At the r2SCAN with half a core hole level, an O atom (of a hydroxyl; neighbours In at 2.14 Å (which has 5 O), In at 2.28 Å (5 O), In at 2.34 Å (6 O); H at 1.027 Å; 1.03 Å from the defect) at interstitial H (charge +1; as a hydroxyl; nearest metals In at 2.6 Å, In at 2.7 Å, In at 2.7 Å, In at 2.9 Å and In at 2.9 Å) in glassy In₂O₃ (broadened by 1 eV, energy scale aligned to the experimental peak of ZnO) (remark: such values missed their lab check; a learned potential made the glass) shows an O K-edge absorption threshold (taken at a cross-section of 0.25 Mb) of 532.98 eV, a spectral centroid E_c of the oxygen K-edge absorption in the range 528 to 548 eV of 539.89 eV, an energy of the 1st of 2 peaks in the oxygen K-edge X-ray absorption spectrum of 534.7 eV and a hν at the 2nd of 2 O K-edge absorption maxima of 541.5 eV. According to PBEsol ΔSCF on r2SCAN+rVV10 geometries, a C atom (in C6H14N; bonded to 3 H and C; C-C 1.53 Å; one of 2 alike) of the adsorbed product of the step SiH3(NiPr2) → SiH3* + NiPr2* on clean (101̄0)-oriented AlN surface (adsorbed at a surface density of 1.08 × 10¹⁴ per cm²) (remark: its lab check passed, but had no case like this; the product may have lower forms) has a BE(C 1s) relative to E_vac of the surface prior to adsorption (single-line experimental calibration) of 290.01 eV.